DFT results

The (0001) surface of Bi3Se3O (space group P63/m) (12.1 Å film) was studied in r²SCAN, where its surface energy equals 0.20 J/m².
a (11-20)-oriented In4AlAs3Sb2 surface (space group R3m) (d_slab = 4.4 Å) was studied in HSE (remark: doubtful: it includes the strain energy of another functional's geometry), where its surface energy equals 0.37 J/m².
The (100) surface of CaTi2WO8 (space group C2/m) (7.0 Å film) was studied in HSE, where its surface energy equals 0.34 J/m².
a (001)-oriented FrVTe2 surface (space group C2/c) (d_slab = 8.5 Å) was studied in GGA-PBEsol, where its surface energy equals 0.44 J/m².
a (010)-oriented In3AsS3 surface (space group Cm) (d_slab = 4.0 Å) was studied in HSE03 (remark: doubtful: it includes the strain energy of another functional's geometry), where its surface energy equals 0.28 J/m².
a (11-20)-oriented Ta2CN surface (space group P-6m2) (d_slab = 8.9 Å) was studied in PET-OMAD-S (machine-learned potential), where its surface energy equals 2.90 J/m².
a (010)-oriented Ba2Cu2HfS5 surface (space group C2/m) (d_slab = 3.9 Å) was studied in HSE (remark: doubtful: it includes the strain energy of another functional's geometry), where its surface energy equals 0.40 J/m².
Within GGA-PBEsol, a (100)-oriented Cu2InGaSe2Te2 surface (space group C2) (d_slab = 8.8 Å) is found to have a surface energy of 0.62 J/m².
a (110)-oriented Zr2Ta2Rh surface (space group I4/mmm) (d_slab = 4.7 Å) was studied in r2SCAN+D3(BJ)+SOC, where its surface energy equals 2.40 J/m².
Within HSE, a (10-10)-oriented FeCo3 surface (space group P-3m1) (d_slab = 10.6 Å) (remark: doubtful: it includes the strain energy of another functional's geometry) is found to have a surface energy of 1.62 J/m².
a (010)-oriented InGaBP3 surface (space group Cm) (d_slab = 3.7 Å) was studied in r2SCAN+SOC (remark: doubtful: it includes the strain energy of another functional's geometry), where its surface energy equals 0.57 J/m².
Within HSE, a (100)-oriented Hf2TaSi2 surface (space group P4/mbm) (d_slab = 16.9 Å) (remark: doubtful: it includes the strain energy of another functional's geometry) is found to have a surface energy of 2.88 J/m².
Within r²SCAN, a (010)-oriented CsPdBr3 surface (space group C2/m) (d_slab = 16.1 Å) is found to have a surface energy of 0.06 J/m².
Within r²SCAN, the (101) surface of La3Cu4P4O2 (space group I4/mmm) (7.9 Å film) is found to have a surface energy of 1.04 J/m².
Within GGA-PBEsol, a (110)-oriented Ti3Ir surface (space group Fm-3m) (d_slab = 4.4 Å) is found to have a surface energy of 2.16 J/m².
The (001) surface of Pd6NiAl2 (space group Fmmm) (12.0 Å film) was studied in HSE (remark: doubtful: it includes the strain energy of another functional's geometry), where its surface energy equals 1.46 J/m².
a (100)-oriented VCoPtPd surface (space group I-4m2) (d_slab = 5.6 Å) was studied in SevenNet-l3i5 (machine-learned potential), where its surface energy equals 1.98 J/m².
Within DFT-LDA, a (11-20)-oriented UHg2 surface (space group P6/mmm) (d_slab = 10.1 Å) (remark: doubtful: it includes the strain energy of another functional's geometry) is found to have a surface energy of 1.22 J/m².
Within PBEsol+SOC, a (101)-oriented Gd2O2Te surface (space group I4/mmm) (d_slab = 3.7 Å) is found to have a surface energy of 0.81 J/m².
Within SevenNet-l3i5 (machine-learned potential), a (010)-oriented Y2Ni3B6 surface (space group Cmmm) (d_slab = 4.3 Å) is found to have a surface energy of 2.42 J/m².
a (010)-oriented LaSeO3F surface (space group P21/m) (d_slab = 7.4 Å) was studied in GGA-PBEsol (remark: doubtful: the cells may differ in a second way, such as a distortion that only some of them made, so their differences needn't come from the stated change), where its surface energy equals 0.34 J/m².
Within r²SCAN, a (110)-oriented Ba2PN3 surface (space group Cmcm) (d_slab = 10.9 Å) is found to have a surface energy of 0.75 J/m².
Within GGA-PBEsol, a (110)-oriented Mg3AgCu2 surface (space group P4/mmm) (d_slab = 4.4 Å) is found to have a surface energy of 0.97 J/m².
The (110) surface of Bi2Si2O7 (space group C2/m) (5.6 Å film) was studied in r²SCAN, where its surface energy equals 0.73 J/m².
The (100) surface of Sc3SiN (space group P4/mbm) (12.1 Å film) was studied in DFT-LDA (remark: doubtful: it includes the strain energy of another functional's geometry), where its surface energy equals 1.67 J/m².
a (010)-oriented YSc5P6 surface (space group C2/m) (d_slab = 16.9 Å) was studied in PET-MAD-S 1.6 (machine-learned potential), where its surface energy equals 1.70 J/m².
Within r²SCAN, the (0001) surface of ScIr2Ga4 (space group R-3m) (6.9 Å film) is found to have a surface energy of 1.45 J/m².
Within HSE, a (110)-oriented La4RuAu surface (space group C2/c) (d_slab = 13.9 Å) (remark: doubtful: it includes the strain energy of another functional's geometry) is found to have a surface energy of 0.62 J/m².
a (10-11)-oriented YNi6Ge6 surface (space group P6/mmm) (d_slab = 3.8 Å) was studied in HISS (remark: doubtful: it includes the strain energy of another functional's geometry), where its surface energy equals 1.53 J/m².
a (010)-oriented AuAgBiSe3 surface (space group P21/m) (d_slab = 6.1 Å) was studied in HSE (remark: doubtful: it includes the strain energy of another functional's geometry), where its surface energy equals 0.16 J/m².
a (110)-oriented Ti3In surface (space group Fm-3m) (d_slab = 9.3 Å) was studied in PET-OMat-S (machine-learned potential) (remark: doubtful: the cells may differ in a second way, such as a distortion that only some of them made, so their differences needn't come from the stated change), where its surface energy equals 1.28 J/m².
a (100)-oriented Fe3Co surface (space group P4/nmm) (d_slab = 4.2 Å) was studied in EAM (force field), where its surface energy equals 1.84 J/m².